Computed values

With r²SCAN, we obtain for Li incorporated on the Al sublattice neighboring Y incorporated on the Al sublattice (LiAl–YAl) in wurtzite AlN (charge -2, atom: Y with 5 N at 2.08 to 2.74 Å, part of the defect) an Y Bader charge q (ground state) of 1.94 e. Calculations on the reaction Si2H6(g) → SiH3* + SiH3* (dissociative adsorption; SiH3 goes to the Ga atom and SiH3 to the As atom) at two top atoms that face each other across a trough (bare Ga and bare As) on clean GaAs(110) surface (1.35 nm² simulation cell) with transition-state theory on RPBE//r2SCAN+rVV10 (remark: r2SCAN+rVV10 missed its lab check on barriers) yield a base-10 logarithm of the per-site rate (s⁻¹, per free site) of barrier crossing from the gas at 1 Torr and 400 °C of -13.2, a base-10 logarithm of the per-site rate (s⁻¹, per free site) of barrier crossing from the gas at 1 Torr and 550 °C of -10.5 and a base-10 logarithm of the per-site rate (s⁻¹, per free site) of barrier crossing from the gas at 1 Torr and 700 °C of -8.6. With PBEsol ΔSCF on r2SCAN+rVV10 geometries, we obtain for a C atom (in C9H17N2Zr; bonded to H, 2 C and Zr; one of 5 alike) of the adsorbed product of the step O-H* + ZrCp(NMe2)3 → O-Zr(C5H5)(NMe2)2* + HNMe2 on dimerized Ge(100) (2×1) fully covered by OH/H pairs, one per dimer, with the OH groups in line along one side of the row (coverage = 0.78/nm2) (remark: not checked against measurements; the product may have lower forms) a core-level C 1s binding-energy shift relative to C bonded to H, 2 C and Zr in gaseous ZrCp(NMe2)3 of -0.50 eV. With HSE06-D3(BJ)//r2SCAN+rVV10, we obtain for a neutral Te atom on Si's site in clean Si(001)-2×1, with its top layer of As (2.36 nm² cell) (remark: r2SCAN+rVV10 missed its lab check; its electronic state is in doubt) a segregation energy from layer 9 to layer 4 (beneath a dimer row), negative if favorable of 0.08 eV. With HSE06, we obtain for N incorporated on the O sublattice neighboring Y incorporated on the La sublattice (NO–YLa) in hexagonal La2O3 (charge 0, spin 1/2, on the O site with 6 La at a mean 2.73 Å, about Cs symmetry, nucleus: N with 1 Y at 2.69 Å, 5 La at 2.71 to 2.87 Å and 2 O at 3.05 Å, part of the defect and with the most spin) a ¹⁴N Fermi contact hyperfine constant of 13.3 MHz, an axial part b of the ¹⁴N hyperfine interaction (A∥ = a_iso + 2b) of 35.7 MHz, an e²Qq/h (¹⁴N) of 6.16 MHz, an EFG asymmetry parameter η of 0.12, a ∫(ρ↑ − ρ↓) dV over the atom's Voronoi cell of 0.896 electrons and a spin-up minus spin-down s occupation in the atom's PAW sphere of 0.016 electrons. Calculations on Ag diffusion by exchange with a vacancy in Al2Pt (space group Fm-3m) (substituting for Al, as a complex with a vacant Al site) with r²SCAN yield a Bader charge on Ag at the saddle point of -0.21 e, a local magnetic moment on Ag in the transition state of 0 μB, a relaxation volume at the saddle point of 0.3 Å³, a minimum Ag-Pt distance at the transition state of 2.67 Å and a minimum Ag-Al distance at the transition state of 2.75 Å. Calculations on the etch step (*O)SiF3 + NF3(g) → *ONF2 + SiF4(g) (NF3 breaking the last Si-O back bond; once the site has reacted with 1 HF) on amorphous SiO2 with 4.1 F per nm² (at the Si that starts bonded to F at 1.56, F at 1.57, F at 1.57 and O at 1.61 Å, whose 1.61 Å bond breaks, 1.45 nm² cell) with r2SCAN+rVV10 (remark: this method missed its lab check on barriers; a lower path may exist; one patch of a glass that a learned potential made; one site of one small amorphous model; the surface is metastable, as it has a lower form) yield a reaction barrier measured from the adsorbed initial state of 1.86 eV, a ΔE_TS vs. isolated reactants of 1.66 eV, a backward barrier from the surface-bound products of 2.19 eV and an overall activation barrier including desorption (largest uphill energy difference from any state to a later one) of 1.86 eV. With binary-encounter-Bethe (BEB) theory on G0W0 levels//ωB97X-D3(BJ), we obtain for gaseous SnMe2(OH)2 (name: dihydroxodimethyltin) (remark: this method missed its lab check) a peak electron-impact total ionization cross section (TICS) of 14.1 Å². With r²SCAN, we obtain for Pca2₁ HfO2 with Ca on 6.25% and W on 6.25% of the cation sites (no applied stress, random alloy modelled by one Hf28Ca2W2O64 SQS, single-domain, axis convention: 1 the longest axis, 3 parallel to P on the fluorite-referenced branch) (remark: not checked against measurements) a second-order elastic constant C44 of 89 GPa, a second-order elastic constant C55 of 82 GPa and a second-order elastic constant C66 of 122 GPa. With r2SCAN+rVV10, we obtain for the reaction Zn-O + H2 → Zn-H + H-O of one molecule with one Zn-O bond in Zn2SiO4 in the amorphous state (one 2.01 Å Zn–O bond selected for low product energy, attacked Zn with 5 O neighbours, leaving O with 1 Si and 2 Zn neighbours at 95° and 140° to the bond) (remark: a learned potential made the glass) a ZPE correction to the energy of the reactant complex (relative to the isolated molecule and pristine glass) of 0.11 eV. Calculations on 2D α-In2Se3-like GaInS2Se with the bottom-to-top atomic sequence S-Ga-Se-In-S (polarization-flipped form with the fourfold metal on top, at the lattice of the polar form with the fourfold metal at the bottom) with PBEsol (remark: not checked against measurements) yield an energy measured from that of the polar configuration of 310.80 meV per 5-atom cell and a V(top vacuum) − V(bottom vacuum) of 1.160 V. With PBEsol, we obtain for Cl diffusion along the Σ7 (321)[-111] symmetric tilt grain boundary in bcc Mo (remark: the same calculation in r2SCAN missed its lab check) an energy of the segregated solute minus that at its most stable site in bulk Mo of -1.95 eV. Calculations on a substitutional In atom neighboring a C interstitial defect (In_Si–C_i) in c-Si (net spin moment: 1 μB for charge 0, 0 μB for charge -1) with HISS (remark: from an extrapolated curve; such barriers missed their lab check, and real ones can be far lower) yield a classical hole trapping barrier from configuration-coordinate potential energy curves, defect charge -1 before capture of 1.62 eV. With PBEsol, we obtain for 4-atom Mg nucleus on an Al(111) substrate (most stable structure located, not reacted with the substrate) (remark: the same calculation in r2SCAN+rVV10 missed its lab check) an energy gain per atom on clustering of isolated adatoms (positive if clustering is favourable) of 0.28 eV, an energy per atom relative to the bulk metal of 0.23 eV, an average energy per atom needed to remove all atoms of the cluster from the surface to vacuum as free atoms of 1.48 eV and an E_frag (2 + 2 atoms, fragments adsorbed) of 0.59 eV. With RPBE on r2SCAN+rVV10 geometries, we obtain for a ferroelectric Pca2_1 HfO2(001) film sandwiched between Mo(110) electrodes under short-circuit conditions (8 cation planes thick, bcc Mo strained to fit the film, abrupt single-domain model, polarization counted from cubic fluorite, with 1/2 N added for each outermost cation at its top interface, polarized toward the top interface) (remark: not checked against measurements) a through-thickness electric field in the film (positive along P, negative against it) of -0.2 MV/cm. With rev-vdW-DF2, we obtain for CH3CH2NH2 on Co/Si-terminated CoSi2(110) a shortest interfacial N–Co bond, adsorbate N to surface Co of 2.09 Å, an intramolecular C–C bond length of the adsorbed species of 1.52 Å and a C-N bond length of the adsorbed species of 1.49 Å. With optB88-vdW//rev-vdW-DF2, we obtain for the reaction Ru(Me-amd)2(CO)2* → Ru(Me-amd)(CO)2* + Me-amd* on Ru(0001) precovered with 12.6 Si per nm² (1.59 nm² cell, Me-amd: N,N'-dimethylacetamidinate) (remark: the same calculation in rev-vdW-DF2 missed its lab check on clean surfaces' barriers; the surface itself rearranges; an adsorbed state may be short-lived; the layer has a lower arrangement that the search missed; the search may have missed a lower arrangement of the layer; the path may rise further; only an estimate, as no saddle converged) an energy barrier for the surface reaction from the adsorbed initial state of 0.01 eV. Calculations on an R-type H-WTe2 homobilayer undergoing interlayer translation from AbA BcB to AbA CaC registry (registry given bottom first, anions in caps) with LDA (remark: not checked against measurements) yield a 2D elastic stiffness constant C11 of the monolayer of 101.7 N/m and a 2D elastic stiffness constant C12 of the monolayer of 15.6 N/m. Calculations on a Ga atom (neighbours O at 1.81, 1.83, 1.90 and 1.99 Å; nearest metal Zn at 2.73 Å; 4.68 Å from the defect) at an O vacancy (charge +1; the missing O was bonded to 2 Ga and 1 Zn; nearest metals Ga at 1.8 Å, Zn at 1.9 Å, Ga at 2.2 Å, Ga at 2.7 Å and Zn at 3.3 Å) in gallium zinc oxide (amorphous, 2 Ga per 1 Zn) with r²SCAN (remark: a learned potential made the glass; this form is never the stable one in HSE06) yield a s-like net spin within the atom's PAW radius of 0.003 electrons, an on-site p spin magnetisation within the PAW radius of 0.003 electrons and a d-orbital spin population in the atom's PAW sphere of 0.001 electrons. With r2SCAN+rVV10, we obtain for CO occupying one S site in an unsupported 1T-phase SnS2 monolayer (remark: a lower bound, as the guest's own compounds aren't counted; not checked against measurements) a neutral-defect formation energy (tin-rich, C from graphite, O from gaseous O2) of 0.18 eV and a neutral-defect formation energy (sulfur-rich, C from graphite, O from gaseous O2) of 0.87 eV. Calculations on the gas-phase protolysis SiCl3OCH3 + CH3OH → SiCl2(OCH3)2 + HCl with transition-state theory with Eckart tunneling on PBE0-D3(BJ)//ωB97X-D3(BJ) (remark: the same calculation in ωB97M-V missed its lab check on rates) yield a log10(k_∞/cm³ molecule⁻¹ s⁻¹) at 100 °C of -23.5, a log10(k_∞/cm³ molecule⁻¹ s⁻¹) at 200 °C of -21.7, a log10(k_∞/cm³ molecule⁻¹ s⁻¹) at 300 °C of -20.6 and a log10(k_∞/cm³ molecule⁻¹ s⁻¹) at 400 °C of -19.7. With ωB97X-D3(BJ), we obtain for the protolytic elimination of H2 from SiH(CH3)3 + CH3SH to form Si(CH3)3(SCH3) in the gas phase a singlet TS entropy relative to isolated reactants (T = 298 K, p = 1 bar) of -161.0 J/(mol K) and a zero-point vibrational energy contribution to the enthalpy of activation from separated reactants along the singlet path of -4.1 kJ mol⁻¹. With harmonic transition-state theory on RPBE//rev-vdW-DF2, we obtain for the reaction RuCp2* → Ru(Cp)* + (Cp)* on Al-terminated RuAl(100) precovered with 16.1 H per nm² (periodic surface cell of 1.61 square nanometres) (remark: the saddle is mainly another motion than the bond's breaking; may be too fast, as any rise to the separated fragments isn't counted) a log₁₀ of the forward rate constant k_f (s⁻¹) at 200 °C of -3.9, a log₁₀ of the forward rate constant k_f (s⁻¹) at 300 °C of -1.1 and a log₁₀ of the forward rate constant k_f (s⁻¹) at 400 °C of 0.8. Calculations on Na migration by the vacancy mechanism in V2AlC (space group P63/mmc) (on Al's site, paired with a vacancy of Al) with r²SCAN yield a magnetic moment of Na in the lowest-energy state of 0 μB, a ΔV_rel (ground state) of 5.9 Å³, a shortest Na-V distance in the lowest-energy state of 2.77 Å and a shortest Na-Al distance in the lowest-energy state of 2.89 Å.